First-principles data

wurtzite GaN [P63mc], Li on Ga's site, charge 0, spin 1, about Cs symmetry, nucleus: Ga with 4 N at 1.94 to 1.95 Å, 3.54 Å from the atom with the most spin
functional: PBEsol on HSE06 geometries
remark: the isotropic part lacks core polarization
⁶⁹Ga isotropic hyperfine coupling: -7.77 MHz
axial hyperfine coupling constant b of ⁶⁹Ga (with A∥ = a + 2b): 0.25 MHz